| Formula | Space group | System | Theory | Remark | Result |
|---|---|---|---|---|---|
| MgHgTe2 | Imma | - | DFT-LDA | doubtful: it includes the strain energy of another functional's geometry | ΔH_f -0.39 eV atom⁻¹ |
| Sr2TiSnO6 | P4/m | - | rev-vdW-DF2 | - | effective mass of electrons 0.43 m_0 |
| CoNiTe2 | P-3m1, #164 | uniaxial [0001] strain of +2%, laterally clamped | GGA-PBEsol | - | near-Fermi-level density of states (DOS, window half-width ≈ 0.2 eV) 0.837 states/eV per atom; Fermi-surface average of v_F 3.209 10⁵ m/s; total energy per atom referenced to zero strain 4.231 meV/atom; longitudinal stress in uniaxial tension (+) or compression (−) 3.451 GPa |
| InB4Sb5 | Cm, #8 | - | GGA-PBEsol | - | theoretical E_gap 0.00 eV |
| NiTa2 | Fm-3m, #225 | uniaxial strain ε = +0.8% along [001] | GGA-PBEsol | - | near-Fermi-level density of states (DOS, window half-width ≈ 0.2 eV) 1.218 states/eV per atom; total energy per atom referenced to zero strain 0.457 meV/atom; longitudinal stress in uniaxial tension (+) or compression (−) 1.221 GPa |
| Sn3C2Ge | P3m1 | -2.4% biaxial strain in the (0001) plane | GGA-PBEsol | - | cell volume per atom 19.0 Å3/atom |
| K2RuCl3Br3 | R3m, #160 | +3% (0001) biaxial strain | GGA-PBE | - | magnetic moment 0.22 μB per atom |
| Janus SnSSe | P3m1, #156 | P3m1 ordering, 50% unlike pairs | r2SCAN+D3(BJ) | - | cell volume per atom 24.6 Å3/atom |